Compound, Space group, System, Functional, Remark, "Nearest-neighbour Br–Si distance, charge state -1 [Å]", Displacement of Br from the lattice site in charge state -1 [Å]
4H-SiC, P63mc, "Br on C's site, on the 2b site with 4 Si neighbours at a mean 1.88 Å", r2SCAN, this charge state isn't settled, 2.32, 0.03